Calculated properties

Within PBEsol ΔSCF on r2SCAN+rVV10 geometries, a surface Cu atom (bonded to 9 Cu, and to Br of the adsorbate; level with the adsorbate-free surface's top heavy atom; one of 4 alike) beside intact adsorbed TiBr4 on bare Cu(111) (coverage 1.14 per nm²) (remark: its lab check passed, but had no case like this) is found to have an E_B(Cu 2p3/2) (E_F = 0, calibrated to one experimental line) of 932.62 eV and a Cu 2p3/2 chemical shift referenced to the substrate's own Cu 2p3/2 line of -0.19 eV.